LuTaC (P3m1) by r2SCAN+rVV10 => net magnetic moment 0.1 μB per atom
monoclinic BeYRbF$_{6}$ (#11) by DFT-r2SCAN => density 4.01 g/cm³, energy above competing phases -20 meV/atom, cohesive energy 5.44 eV/atom
monoclinic Cd$_{2}$Sr$_{5}$Se$_{7}$ (#12), temperature: 300 by Boltzmann equation in PET-MAD, on a structure that the potential relaxed and DFT didn't => share of the lattice thermal conductivity that is tunnelling between modes at 300 K by the Boltzmann equation in a learned potential 34 %, free path beyond which half of the heat is carried at 300 K by the Boltzmann equation in a learned potential 4.3 nm
orthorhombic PdNbSi (#62) by DFT-r2SCAN => spin polarisation of the current, negative for the minority spin 0.0 %, lowest plasma frequency of any direction 2.61 eV, highest plasma frequency of any direction 2.93 eV, resistivity times mean free path 19.2 10⁻¹⁶ Ω m², resistivity times mean free path, along the best axis 17.3 10⁻¹⁶ Ω m², resistivity times mean free path, along the worst axis 21.7 10⁻¹⁶ Ω m²
cubic Ga$_{2}$HgO$_{4}$ (#227) by DFT-HSE06 => formation energy -1.4 eV per atom
ZrTe (P4/nmm) by r2SCAN+rVV10 => density 7.19 g/cm³, cohesive energy 5.26 eV/atom, states at Fermi level 0.375 per eV per atom
RbLiBeF4 (P63) by r2SCAN+rVV10 => formation energy -3.4 eV per atom
trigonal W$_{3}$LaO$_{9}$ (#164) by r2SCAN, from the Fermi surface => mean plasma frequency 4.40 eV